compound  space group  system  method  remark  result
MgSiAs2O8  Amm2  +1% uniaxial strain along [010]  r2SCAN  -  calculated VBM–CBM gap 2.8 eV
AuPd2  Cmcm  -  PBE  -  calculated VBM–CBM gap 0.0 eV
rutile hafnium oxide  -  +1.5% biaxial strain in the (001) plane  LDA  -  E(ε) − E(0) 6.838 meV per atom; mean in-plane stress σ∥ (positive = tensile) 5.899 GPa
Pb2NaRbCl6  P4/mmm  at 6 GPa  PBE+D3  -  mean atomic volume 30 Å³ per atom
Ga2BAsSb2  Imm2  -  PBEsol  -  mean atomic volume 23 Å³ per atom
ZnPb2Pd  Pmm2  -  PBE  -  average DOS within approximately ±0.2 eV of the Fermi level 0.377 states/eV per atom
AuSbO2  R-3m  -  PET-OMat-S (machine-learned potential)  -  K0 93 GPa
α-sodium cobalt oxide  -  +3% uniaxial strain along [1-100], other dimensions held  PET-MAD-S 1.6+D3(BJ) (machine-learned potential)  -  E(ε) − E(0) 8.273 meV per atom; longitudinal stress in uniaxial tension (+) or compression (−) 9.560 GPa
ordered Ge0.25Si0.75O2  P3  -  MACE-MPA-0 (machine-learned potential)  -  mean atomic volume 17 Å³ per atom
B2 AgMg  -  -  r2SCAN  without LO-TO splitting  ω_max(Γ) 206 1/cm
SnGe3Te4  Cm  -1.5% biaxial strain in the (001) plane  AM05  doubtful: the gap is so narrow that the bands may be inverted  effective mass of electrons 0.36 m_0
Y2LuLaO6  I-42m  -  SevenNet-l3i5 (machine-learned potential)  -  min. optical phonon freq. at Γ (imag. as negative) -271.6 1/cm
SnTiPb2O6  Pmm2  -1.5% biaxial strain in the (001) plane  SevenNet-l3i5 (machine-learned potential)  -  mean atomic volume 14 Å³ per atom
NbHfGe2O8  I-4m2  -  PBE  -  mass density 6.346 g/cm³; mean nearest-neighbor separation 1.840 Å; lattice parameter along the a axis 6.728 Å; unit-cell parameter c 6.297 Å; avg. NN distance at the Nb site (8 neighbors) 2.182 Å
HfSnS2Se2  -  atomically thin sheet  HSE06  -  VBM depth below vacuum 6.3 eV
NiCoRu  P21/m  +0.5% biaxial strain in the (100) plane  PBEsol  -  lattice parameter along the a axis 4.331 Å; cell length b 2.568 Å; unit-cell parameter c 6.203 Å; mass density 10.53 g/cm³; mean nearest-neighbor separation 2.484 Å; shortest Co–neighbor distance in the first coordination shell 2.477 Å